{"compound": "gallium zinc oxide (amorphous, 2 Ga per 1 Zn)", "system": "O atom (bonded to 2 Ga and 1 Zn; 2.76 Å from the defect) (the higher in coupling of 2 such) at an O vacancy with one H 3.6 Å away (charge -1; as H on metal; the missing O was bonded to 2 Ga and 1 Zn; the metals nearest to the vacant site are Ga at 1.5 Å, Ga at 1.6 Å, Zn at 2.1 Å, Ga at 3.2 Å and Ga at 3.2 Å)", "method": "r2SCAN", "remark": "such values missed their lab check; a learned potential made the glass; metals trap two of the electrons; includes a lasting rearrangement of the glass", "¹⁷O quadrupole coupling C_Q (eQV_zz/h) [MHz]": 5.85, "EFG tensor asymmetry": 0.57}
{"compound": "rearranged form of amorphous InGaZnO4 with OH, then modified (OH replaced by Cl: 5.2 per nm²)", "system": "recoil ejection of GaCl from the surface, kick along the outward normal to the group GaCl as a whole with ligands that it shared with its neighbours, which has 3 Ga-O and 1 Cl-In bonds to the surface and whose Ga lies 3.27 Å below the highest atom, 1.16 nm² cell at 0 K", "method": "PBEsol on r2SCAN geometries", "remark": "not checked against measurements; a learned potential made the glass", "frozen-geometry removal energy E_rem of neutral GaCl [eV]": 8.43}
{"compound": "monoclinic zirconium oxide", "space_group": "P21/c", "system": "Ge_{Zr}-Ge_{Zr} associate, charge +1, spin 1/2, about Ci symmetry, nucleus: Zr with 7 O at 2.03 to 2.44 Å, 3.92 Å from the atom with the most spin, mean of 2 alike", "method": "r2SCAN on HSE06 geometries", "remark": "the isotropic part is numerically unsure by about 3 MHz; the isotropic part lacks core polarization; in a test radical the isotropic part was over 25% off the all-electron value", "⁹¹Zr isotropic hyperfine coupling constant [MHz]": -1.45}
{"compound": "N_3≡Sb configuration, Sb substituting for the dangling-bond Si, near the interface of Si3N4 on the polar GaN faces", "system": "amorphous Si3N4 on GaN(000-1) (N face), interface no. 2, 5.1 Å from the interface into the Si3N4", "method": "HSE06", "remark": "one site in one model; one charge is only metastable; this method missed its lab check", "E(-1/-2) − EV, with EV of GaN [eV]": 3.33}
{"compound": "Ti_i in amorphous TaN", "system": "starting positions at the largest voids, after relaxation, mean over sites", "method": "RPBE on r2SCAN geometries", "remark": "not checked against measurements; a learned potential made the glass; an estimate, as the glass settled further at some sites", "heat of solution relative to bulk Ti [eV]": -0.70}
{"compound": "monoclinic-phase ZrO2 (P21/c) with 1.56% of anion sites occupied by N and 1.56% by Cl", "system": "fully relaxed Zr32O62NCl supercell", "method": "r2SCAN+rVV10", "remark": "not checked against measurements", "average high-frequency dielectric constant ε∞": 4.99}
{"compound": "the reaction CH3CH2OH* → CH3CH2O* + H* on Ir(111) precovered with 1.9 (Cp) per nm²", "system": "1.61 nm² cell", "method": "harmonic transition-state theory on r2SCAN+rVV10//rev-vdW-DF2", "remark": "the same calculation in rev-vdW-DF2 missed its lab check on clean surfaces' barriers; the layer has a lower arrangement that the search missed", "200 °C forward rate constant, log10(k/s⁻¹)": 6.6, "300 °C forward rate constant, log10(k/s⁻¹)": 7.6, "400 °C forward rate constant, log10(k/s⁻¹)": 8.3, "log10 of the reverse rate coefficient in s⁻¹ per surface site at 300 °C, for unit coverages of the reacting species": 6.8}
{"compound": "Ti substituting for Si at the (211) twin boundary in C11b WSi2", "system": "substituting on the most compressed Si site, one solute atom per 0.85 nm²", "method": "r2SCAN", "remark": "not checked against measurements", "ΔE_seg from a substitutional site in bulk WSi2 (negative = attractive) [eV]": -0.29}
{"compound": "alpha-aluminium oxide", "system": "Mg_{Al}-Y_{Al} associate, lowest-energy configuration for each charge state", "method": "HSE06", "remark": "the supercell may bias an open shell's anisotropy; not checked against measurements", "lowest eigenvalue of the elastic dipole tensor in charge state 0 (positive for lattice expansion) [eV]": 21.4, "P2 (q = 0), elastic dipole tensor eigenvalue with P1 ≤ P2 ≤ P3 (positive for expansion) [eV]": 27.7, "elastic dipole tensor, max. principal value (q = 0, > 0 for expansion) [eV]": 33.6}
{"compound": "wurtzite gallium(III) nitride", "system": "Nb_{Ga}, charge +1, spin 1/2, about C1 symmetry, nucleus: Nb with 4 N at 1.98 to 2.05 Å, part of the defect and with the most spin", "method": "PBEsol on HSE06 geometries", "remark": "transition-metal guests' couplings missed their lab check; the orbital term is left out, and may be large", "anisotropic hyperfine constant b of ⁹³Nb (A∥ = a + 2b) [MHz]": -85.4}
{"compound": "pristine Si-O bond near the interface of nitrided SiO2 on the Si(001) substrate", "system": "0.9 Å into the amorphous SiO2 from interface 1, total charge 0, reaction: among the atoms of Si-O + H2O, a step that breaks O-H and forms Si-O and O-H", "method": "r2SCAN+rVV10", "remark": "one path at one site in one model; a more direct path may be much lower; a higher saddle may be missing; not checked against measurements", "relative energy of the transition state (zero: separated neutral site and H2O gas molecule) [eV]": 1.65}
{"compound": "4H-silicon carbide", "system": "B_{C}-F_{i} associate, 4H polytype, charge -1, spin 1/2, on the quasi-cubic site of C, about Cs symmetry, nucleus: Si with 1 F at 1.88 Å, 3 C at 1.88 to 1.94 Å and 1 B at 2.03 Å, 2.03 Å from the atom with the most spin, mean of 2 alike", "method": "DD-PBE0 on HSE06 geometries", "remark": "this charge is never the stable one; the isotropic part lacks core polarization", "²⁹Si Fermi contact term [MHz]": -58.0, "b(²⁹Si) (A∥ = a + 2b) [MHz]": -12.1}
{"compound": "Si3H8* → SiH3SiH2* + SiH3* on Si-terminated NbSi2(10-12) with 7.8 CH3 nm⁻² preadsorbed", "system": "periodic surface cell of 1.53 square nanometres", "method": "optB88-vdW//rev-vdW-DF2", "remark": "not checked against measurements; the surface itself rearranges; it may split as it lands; the layer rearranges into a higher form than its reference, and a lower one may exist; may include a further rebuilding of the surface", "surface reaction energy ΔE, each adsorbate in its own cell [eV]": -0.10}
{"compound": "(001) silicon with Hf0.5Zr0.5O2 over an interlayer of SiO2", "system": "Hf atom (bonded to 5 O at 1.91 to 2.18 Å; 3.5 Å from the defect's centre; 2.8 Å into the amorphous Hf0.5Zr0.5O2 from the SiO2/Hf0.5Zr0.5O2 interface nearest the channel's lower face) at interstitial H (charge +1; 1.0 Å into the amorphous Hf0.5Zr0.5O2 from the SiO2/Hf0.5Zr0.5O2 interface nearest the channel's lower face) in a stack", "method": "PBEsol ΔSCF on HSE06 geometries", "remark": "atoms' shifts narrowly missed their lab check; one small model of the interface; a final state kept from drawing electrons into an empty level; the frozen core made Hf's shifts 21% too large in test molecules", "Hf 4f binding energy shift relative to the average inside the defect-free amorphous Hf0.5Zr0.5O2 [eV]": 0.18, "initial-state contribution to the Hf 4f core-level shift relative to the mean line position inside defect-free amorphous Hf0.5Zr0.5O2 [eV]": 0.07, "final-state contribution to the Hf 4f core-level shift relative to the mean line inside defect-free amorphous Hf0.5Zr0.5O2 [eV]": 0.11}
{"compound": "P42/nmc tetragonal Hf0.5Zr0.5O2, Tb on 6.25% of cation sites, compensating O vacancies on 1.56% of O sites", "system": "unstressed, disorder represented by a single Hf15Zr15Tb2O63 quasirandom cell", "method": "PBEsol", "remark": "the same calculation in r2SCAN+rVV10 missed its lab check", "ΔE relative to the polar Pca2_1 phase [meV per formula unit]": 17.5}
{"compound": "freestanding (001)-oriented tetragonal Hf0.5Zr0.5O2 (P42/nmc) thin film with a thickness of 6 cation layers", "system": "layered order with alternate Hf and Zr planes, 3.6 × 3.6 × 5.2 Å reference cell for indices, +1.5% biaxial lattice strain, no surface passivation", "method": "HSE06 on r2SCAN+rVV10 geometries", "remark": "not checked against measurements; it may have no barrier to the lower form; only metastable; the k-mesh can miss a band edge", "electron affinity measured from the bulk EC to the mean of the two surface vacuum levels [eV]": 3.02}
{"compound": "octafluorocyclobutane adsorbed on bare hexagonal La2O3(0001)", "system": "adsorbed without dissociation, 0.83/nm²", "method": "RPBE-D3//r2SCAN+rVV10", "remark": "not checked against measurements", "electronic adsorption energy ΔE_ads, exothermic negative [eV]": -0.26}
{"compound": "amorphous In-Ga-Zn-O (In:Ga:Zn = 1:4:1)", "system": "Ga atom (neighbours O at 1.81, 1.85, 1.90 and 2.02 Å; nearest metal Ga at 3.15 Å; 1.64 Å from the defect) at an O vacancy (charge +2; the missing O was bonded to 3 Ga; nearest metals Ga at 1.6 Å, Ga at 2.3 Å, Ga at 3.0 Å, Ga at 3.2 Å and Ga at 3.3 Å)", "method": "LAK on r2SCAN geometries", "remark": "such values missed their lab check; a learned potential made the glass; includes a lasting rearrangement of the glass", "nuclear quadrupole coupling constant C_Q of ⁷¹Ga [MHz]": 25.4, "EFG tensor asymmetry": 0.19}
{"compound": "Si(100)-(2×1) with the dangling bond of each dimer atom saturated by H", "system": "band of the bend of SiH bonded to three Si (4 modes per cell) at the reacting site before the step Si-H* + MoO2Cl2 → Si-MoO2Cl* + HCl, slab model with a cell area of 1.2 nm²", "method": "r2SCAN+rVV10", "remark": "not checked against measurements", "surface-normal component of the infrared intensity per cell [km/mol]": 0.5}
{"compound": "cubic diamond (carbon)", "system": "W_{C}, charge 0, spin 1, about Td symmetry, nucleus: C with 4 C at 1.53 to 1.55 Å, 4.38 Å from the atom with the most spin, mean of 12 alike", "method": "r2SCAN on HSE06 geometries", "Voronoi spin population of the atom [electrons]": 0.001}
{"compound": "bare Pd(111)", "system": "ordered monolayer of the phosphonic acid C6H7O3P (R-PO(OH)2 → RPO3H* + ½ H2, R = phenyl), 4.36 molecules per nm², 2 per cell", "method": "rev-vdW-DF2", "remark": "this kind of calculation missed its lab check; r2SCAN+rVV10's magnetism here may be an artefact; such changes were mostly too negative; without spin, though the layer may be magnetic", "ΔΦ [eV]": -1.82}
{"compound": "Cu_4/GaAs(110) (clean surface)", "system": "best structure from the search, no reaction with the substrate", "method": "rev-vdW-DF2", "remark": "the same calculation in r2SCAN+rVV10 missed its lab check; an atom lies within the surface; includes a change of depth between the clusters; rests on an intact structure that is metastable against reacting with the surface", "dissociation energy into adsorbed 2-atom and 2-atom clusters [eV]": 0.43}
{"compound": "zincblende indium(III) phosphide", "system": "Li_{In}, charge -2, atom: P with 1 Li at 2.43 Å and 3 In at 2.52 Å, 2.4 Å from the defect", "method": "PBEsol ΔSCF on r2SCAN geometries", "remark": "such values missed their lab check, which had only other elements; one k-point can split like atoms by about 0.3 eV", "P 2p core-electron binding energy shift (ΔCEBE) relative to the pristine lattice [eV]": -0.95}
{"compound": "wz-AlN:Be,Ti with 4.17% Be and 4.17% Ti as percentages of all cation sites", "system": "unstressed, disorder represented by a single Al44Be2Ti2N48 quasirandom cell", "method": "HSE06", "remark": "the same calculation in r2SCAN+rVV10 missed its lab check", "optical dielectric constant normal to the c-axis": 4.29, "high-frequency relative permittivity ε∞ along c": 4.50}
{"compound": "zincblende cadmium telluride", "system": "Nb_{Cd}, net magnetization 1 μB (q = +2), 2 μB (q = +1)", "method": "r2SCAN", "remark": "one charge would lose its carrier to a band", "offset ΔQ of the potential energy curve minima for charge states +2 and +1 [amu^½ Å]": 2.72, "largest single-atom relaxation between charge states +2 and +1 [Å]": 0.07}
{"compound": "Si–N scission of a water-solvated silicon nitride cluster (SiF3-NHSiH3) by H3PO4 in combination with the H3O⁺ cation", "system": "reactants plus 3 explicit H2O, preformed etchant complex conc. 1 M, associative mechanism", "method": "PBE0-D3(BJ)/SMD//B3LYP-D4", "remark": "this method missed its lab check", "G(reactant complex) − G(separated reactants) at 25 °C [kJ mol⁻¹]": 38.5, "free energy of intermediate 1 (adduct) at 25 °C with respect to the separated reactants [kJ mol⁻¹]": 25.2, "relative free energy of the second transition structure (H transfer) at 25 °C, with the sum of the isolated reactants set to zero [kJ mol⁻¹]": 35.2, "Gibbs free energy of the second intermediate (adduct) relative to the separated reactants at 25 °C [kJ mol⁻¹]": -5.4, "ΔG‡ of TS3 for Si–O formation with H transfer at 25 °C, measured from the separated reactants [kJ mol⁻¹]": 9.2, "ΔG(INT3, adduct) vs. separated reactants at 25 °C [kJ mol⁻¹]": -24.7}
{"compound": "dinickel silicide (Ni2Si)", "space_group": "Pnma", "system": "vacancy-mediated Cd diffusion, at a Ni lattice site with a paired Ni vacancy, cell axes ordered b < a < c", "method": "RPBE on r2SCAN geometries", "remark": "not checked against measurements; activation energies built on it missed their lab check", "activation energy for migration in the [100] direction [eV]": 1.25, "upper bound on the migration barrier within the (001) plane [eV]": 1.26, "upper bound on the migration barrier for three-dimensional diffusion [eV]": 1.62, "maximum saddle-point energy of the dopant-moving jumps, with the lowest dopant–vacancy pair as zero [eV]": 1.01}
{"compound": "gallium zinc oxide (amorphous, 1 Ga per 1 Zn)", "system": "O atom (neighbours Ga at 1.82 Å (which has 4 O), Ga at 1.90 Å (3 O), Zn at 1.96 Å (4 O); 3.5 Å from the defect) at an O vacancy (charge 0; the missing O was bonded to 3 Ga; nearest metals Ga at 1.5 Å, Ga at 1.9 Å, Ga at 2.1 Å, Zn at 3.2 Å and Zn at 3.6 Å)", "method": "r2SCAN", "remark": "not checked against measurements; a learned potential made the glass; includes a lasting rearrangement of the glass; with the core hole its sign may differ", "initial-state ΔBE(O 1s) vs. the O mean in the defect-free film [eV]": -0.24, "ΔEB(O 1s, initial state) with respect to the same site in the defect-free cell [eV]": -0.43}
{"compound": "amorphous In-Zn oxide (In:Zn = 1:5)", "system": "O atom (bonded to 4 Zn; 3.63 Å from the defect) at an O vacancy (charge 0; the missing O was bonded to 4 Zn; nearest metals Zn at 1.7 Å, Zn at 1.8 Å, Zn at 1.9 Å, Zn at 2.1 Å and Zn at 3.2 Å)", "method": "LAK on r2SCAN geometries", "remark": "such values missed their lab check; a learned potential made the glass; it may ionize in a larger cell; the sign means little, as η is near 1", "¹⁷O quadrupole coupling C_Q (eQV_zz/h) [MHz]": -2.57}
{"compound": "rhodium silicide (RhSi)", "space_group": "Pnma", "system": "In solute, element-rich limits at μi = μi(pure element) or where a vacancy formation energy reaches zero, other compounds neglected", "method": "r2SCAN", "remark": "this method missed its lab check", "activation energy for Si-vacancy-mediated diffusion at equilibrium under Rh-rich conditions, referenced to the most stable site [eV]": 2.28, "activation energy for Si-vacancy-mediated diffusion at equilibrium under Si-rich conditions, referenced to the most stable site [eV]": 4.54}
{"compound": "Y segregated to the coincidence interface between Mo(001) and TiN(001)", "system": "areal solute density 1/0.79 nm⁻², commensurate 8:9 surface cells, θ = 45°, ε(TiN) = -0.7%, -0.7%", "method": "r2SCAN", "remark": "this method missed its lab check; an idealized interface, with no sites tried inside the TiN; may not be fully relaxed", "solute-induced change in the work of separation per solute atom in the Rice-Wang model, solute on the Mo side after fracture (negative = embrittling) [eV]": -1.11, "solute-induced change in work of separation, with the solute on the Mo side after fracture [J m⁻²]": -0.22}
{"compound": "vanadium interstitial in amorphous Pd80Si20", "system": "starting positions at the largest voids, after relaxation, mean over sites", "method": "PBEsol on r2SCAN geometries", "remark": "not checked against measurements; a learned potential made the glass", "heat of solution relative to bulk V [eV]": 0.28, "insertion energy at the transition state of the easiest hop, with respect to bulk V [eV]": 1.22}